Computed values

When a zinc atom occupying a silicon lattice site (6-fold site) in benitoite-type BaSi4O9 (1 out of 8) is calculated with MACE-MPA-0 (machine-learned potential), the substitution energy is 7.47 eV.
We ran r²SCAN on the (110) surface of Sr5Au4Ge (space group P4/mmm) (10.6 Å film) and found that its WF is 2.67 eV.
When monoclinic Mo3W2Se10 (space group Cm) is calculated with PET-OMAD-S+D3(BJ) (machine-learned potential), the atomic volume is 18.7 Å^3/atom.
We ran rVV10 on a manganese atom occupying a niobium lattice site (site 2 of 2) in triclinic niobium trisulfide (1 out of 8) and found that its average DOS within approximately ±0.4 eV of the Fermi level is 0.203 states/eV per atom, its near-E_F spin polarization is 9.66 %, its net spin magnetisation per cell is 4.001 Bohr magnetons and its maximum atom-resolved spin moment is 3.549 Bohr magnetons.
When orthorhombic Si3C2Ge(100) surface (space group Pmn2_1) (6.2 Å slab) is calculated with r²SCAN, the conduction band minimum below the vacuum level is 4.57 eV.
We ran OFR2 on a neutral nitrogen-site vacancy in hexagonal AlSc3N2 (space group P6_3/mmc) (48-site supercell) and found that its average DOS within approximately ±0.4 eV of the Fermi level is 0.393 states/eV per atom.
We ran r2SCAN+SOC on orthorhombic Zn5Au2Ca(100) surface (space group Immm) (9.5 Å slab) (remark: doubtful: it includes the strain energy of another functional's geometry) and found that its specific surface energy is 0.97 J/m2.
We ran r2SCAN+D3(BJ) on the (101) surface of CaCl2 (space group P42/mnm) (6.9 Å film) and found that its conduction band minimum below the vacuum level is 1.85 eV.